With the study of doping limits (r2SCAN+rVV10, against HSE06's band edges), we obtain for Sr3P2H4 (C2/m, no. 12) a p-type Fermi level limit above Ev of 0.45 eV, an n-type doping limit below the CBM of 0.37 eV and a lower of the two doping limits, each measured into the gap from its band edge of 0.37 eV.

Calculations on ordered Cd0.5Zn0.5SnN2 (I-4, no. 82) with the study of doping limits (r2SCAN+rVV10, against HSE06's band edges) yield a p-type Fermi level limit above Ev of 1.46 eV and an n-type doping limit below the CBM of -1.75 eV.

With the study of doping limits (r2SCAN+rVV10, against HSE06's band edges), we obtain for IrAsTe (P2_13, no. 198) a p-type Fermi level limit above Ev of 0.23 eV, an n-type doping limit below the CBM of 0.04 eV and a lower of the two doping limits, each measured into the gap from its band edge of 0.04 eV.

With the study of doping limits (r2SCAN, against HSE06's band edges), we obtain for BaAl2Ir2O7 (P6_3/m, no. 176) a p-type Fermi level limit above Ev of -1.29 eV and an n-type doping limit below the CBM of 2.27 eV.

With the study of doping limits (r2SCAN, against HSE06's band edges), we obtain for ZnZrSn5O13 (C2/m, no. 12) a p-type Fermi level limit above Ev of 1.62 eV and an n-type doping limit below the CBM of -0.99 eV.

With the study of doping limits (r2SCAN+rVV10, against HSE06's band edges), we obtain for GaSe (P-6m2) a p-type Fermi level limit above Ev of -0.85 eV.

With the study of doping limits (r2SCAN+rVV10, against HSE06's band edges), we obtain for ordered In0.9375Al0.0625N (I-43m, no. 217) a p-type Fermi level limit above Ev of 0.27 eV and an n-type doping limit below the CBM of -2.99 eV.

With the study of doping limits (r2SCAN, against HSE06's band edges), we obtain for SrInBS4 (I222, no. 23) a p-type Fermi level limit above Ev of 0.97 eV, an n-type doping limit below the CBM of 1.17 eV and a larger of the n-type and p-type doping limits of 1.17 eV.